{"compound": "Sn₂CuAuPd", "system": "(11-20) surface slab, ~9 Å thick, indexed on the ordered crystal's axes, outermost Sn replaced by Sb", "method": "PBEsol", "DOS within ~0.2 eV of E_F [states/eV per atom]": 0.376}
{"compound": "NbTi2Si2C5", "space_group": "P3m1", "system": "Ga substituting for Si (site 1 of 2), 1 in 8", "method": "PBEsol", "DOS within ~0.4 eV of E_F [states/eV per atom]": 0.281}